DFT results

crystal	space group	case	method	band gap by G0W0 from HSE06 [eV]	least direct gap within one spin by G0W0 from HSE06 [eV]	splitting of the conduction edge between the spins by G0W0 from HSE06 [eV]	splitting of the valence edge between the spins by G0W0 from HSE06 [eV]
MgFe<sub>2</sub>O<sub>3</sub>	#15	start: HSE06	G0W0 from HSE06	2.94	2.94	0.00	0.00